amorphous Hf0.6Ga0.4O1.54N0.17 on GaN by r2SCAN with hybrid band edges (remark: a learned potential made the glass; this method failed a lab check: barrier for electrons) → conduction-edge offset (Hf0.6Ga0.4O1.54N0.17 relative to GaN) 1.394 eV
Er on 4H-SiC(000-1) by r2SCAN with HSE06 band edges (remark: this method failed its lab check; 4f levels left out) → Schottky barrier height for electrons 2.16 eV, Schottky barrier height for holes 0.98 eV; vs experiment: Er on SiC (6H): Schottky barrier for electrons 1.2 eV (single crystal, (0001) face, 298 K, n-type, Si-face, XPS)
film of tetragonal CdSnP2 (100) on chalcopyrite CuAlTe2 (001), fit 2 by r2SCAN+rVV10 with dielectric-dependent hybrid r2SCAN band edges (remark: not checked against measurements) → VBO (CdSnP2 relative to CuAlTe2) -0.62 eV, CBO (CdSnP2 relative to CuAlTe2) -1.56 eV
cubic GaP (110) on cubic ZnSe (110) by r2SCAN+rVV10 → work of separation 1.50 J m-2, minimum distance across the interface 2.33 Å, interface dipole energy 0.06 eV
Ta3B4 deposited on SiGe (110) by DFT (r2SCAN) → specific interfacial energy 1.46 J m-2
cubic LaPd3 (111) on β-Ta2N (0001) by r2SCAN+rVV10 → work of separation 3.85 J m-2, minimum interfacial distance 2.77 Å, contact potential difference -1.21 eV
1L-Mo0.25W0.75S2/1L-WSe2 by r2SCAN+rVV10 with HSE06 band edges (remark: this method failed a lab check: barrier for holes) → VBO (WSe2 relative to Mo0.25W0.75S2) 0.728 eV
cubic FeS2 (100) contacted by monoclinic Pt3Si (10-1) by r2SCAN+rVV10 with HSE06 band edges (remark: this method failed a lab check: a barrier's change between two metals on one substrate) → Schottky barrier height for electrons 0.27 eV, Schottky barrier height for holes 1.97 eV
hexagonal WN (0001) on paraelectric BaAl2O4 (0001) by r2SCAN+rVV10 (remark: this method failed a lab check: work of separation) → work of separation 2.55 J m-2
YPt3 on ZnO(0001) by r2SCAN with HSE06 band edges (remark: this method failed its lab check) → Schottky barrier height for electrons 0.02 eV, Schottky barrier height for holes 2.48 eV
Pt(111) on S-ended Ti2SC(0001) (211 MAX structure) by r2SCAN+rVV10 → interfacial distance 2.25 Å
Cr (110)/Al-terminated V2AlC (0001) (211 MAX type) stack by r2SCAN+rVV10 → work of separation 3.95 J m-2, metal–substrate work of adhesion Wa (not exceeding 2σ_metal) 3.95 J m-2, Young–Dupré contact angle 75 degrees, interfacial distance 2.28 Å
P213 CoSi(110) on Fd-3m Lu2Sn2O7(110) by r2SCAN+rVV10 with HSE06 band edges (remark: this method failed a lab check: a barrier's change between two metals on one substrate) → Schottky barrier height for electrons 0.53 eV, Schottky barrier height for holes 3.92 eV
Co (0001)/HfO2 (−111) (baddeleyite structure) stack by r2SCAN+rVV10 (remark: this method failed a lab check: a work of adhesion's change between two substrates) → work of separation 1.41 J m-2, metal–substrate work of adhesion Wa (not exceeding 2σ_metal) 1.41 J m-2, Young–Dupré contact angle 117 degrees
trigonal PtS2 (0001) contacted by tetragonal ZrS (001) by r2SCAN+rVV10 with HSE06 band edges (remark: this method failed a lab check: a barrier's change between two metals on one substrate) → Schottky barrier height for electrons 0.39 eV, Schottky barrier height for holes 0.81 eV
film of tetragonal AlInP2 (112) [zincblende (110)] on tetragonal AlInAs2 (112) [zincblende (110)], fit 2 by r2SCAN+rVV10 (remark: not checked against measurements) → VBO (AlInP2 relative to AlInAs2) -0.49 eV, CBO (AlInP2 relative to AlInAs2) 0.18 eV
Si(001)/NiSi(212) heterointerface with Ge atoms occupying Si sites, 0.56×10¹⁴/cm² by DFT (r2SCAN) (remark: the contact is strongly strained; an idealized interface; this method failed its lab check) → solute segregation energy ΔE_seg referenced to a bulk-like site in Si -0.05 eV, interfacial segregation energy relative to bulk NiSi -0.46 eV
Pm-3m FeNi3(100) on P42/nmc HfO2(001) by r2SCAN+rVV10 → minimum interfacial distance 1.98 Å, interface dipole potential 0.28 eV
MoIr deposited on AlN (0001) by r2SCAN with HSE06 band edges (remark: this method failed its lab check) → Schottky barrier height for electrons 3.17 eV, Schottky barrier height for holes 2.43 eV
Si(111)/IrSi(001) heterointerface with Sb atoms occupying Si sites, 1.3×10¹⁴/cm² by DFT (r2SCAN) (remark: the contact is strongly strained; the reference site may not be converged; an idealized interface; this method failed its lab check) → solute segregation energy ΔE_seg referenced to a bulk-like site in Si -0.80 eV, interfacial segregation energy relative to bulk IrSi -0.55 eV, E(impurity in IrSi) − E(impurity in Si) -0.25 eV
L21 Co2FeAl (110) on hexagonal LiPd (10-10) by r2SCAN+rVV10 → work of separation 3.83 J m-2, minimum interfacial distance 2.51 Å, contact potential difference 0.23 eV
a-SiO2/largely crystalline HfO2 with a dipole layer of mixed oxide, 50% Ga plus 50% Sn, dosed at 3.6×10¹⁴ cations cm⁻² by r2SCAN with HSE06's opening (remark: a learned potential made the glass; this method failed its lab check) → calculated band gap Eg of the slab 4.222 eV
Cl as an interstitial at the interface of NiSi2(110) on Si(110), 1.59×10¹⁴ per cm² by DFT (r2SCAN) (remark: another sort of site lies lower; an idealized interface; this method failed its lab check) → electron Schottky barrier height 0.43 eV, p-type SBH 0.35 eV
film of zinc-blende AlSb (110) on tetragonal CdSnAs2 (110), fit 4 by r2SCAN+rVV10 (remark: this method missed its lab check) → VBO (AlSb relative to CdSnAs2) 0.25 eV, CBO (AlSb relative to CdSnAs2) 1.51 eV